gas-phase reaction AuMe3(thf) → AuMe3 + THF, thf: tetrahydrofuran by a collision-limit estimate on CCSD(T)//PBE0-D3(BJ) (remark: not checked against measurements) → upper limit of log10 k∞ (k∞ in s⁻¹) at 200 °C 9.7, upper limit of log10 k∞ (k∞ in s⁻¹) at 300 °C 11.3, upper limit of log10 k∞ (k∞ in s⁻¹) at 400 °C 12.3
gas-phase reaction Si(NMe2)(OH)3 → Si(NMe2)(OH)2 + OH by a collision-limit estimate on ωB97M(2)//PBE0-D3(BJ) (remark: not checked against measurements) → upper limit of log10 k∞ (k∞ in s⁻¹) at 200 °C -44.2, upper limit of log10 k∞ (k∞ in s⁻¹) at 300 °C -33.3, upper limit of log10 k∞ (k∞ in s⁻¹) at 400 °C -25.7
the gas-phase reaction Ag(hfac)(N2) → Ag(hfac) + N2, hfac: hexafluoroacetylacetonato by a collision-limit estimate on ωB97M(2)//PBE0-D3(BJ) (remark: not checked against measurements) → upper limit of log10 k∞ (k∞ in s⁻¹) at 200 °C 12.2, upper limit of log10 k∞ (k∞ in s⁻¹) at 300 °C 13.0
gas-phase reaction Zn(NMe2)(OiPr) → Zn(NMe2) + OiPr by a collision-limit estimate on ωB97M-V//PBE0-D3(BJ) (remark: not checked against measurements) → upper limit of log10 k∞ (k∞ in s⁻¹) at 200 °C -21.0, upper limit of log10 k∞ (k∞ in s⁻¹) at 300 °C -13.9, upper limit of log10 k∞ (k∞ in s⁻¹) at 400 °C -8.9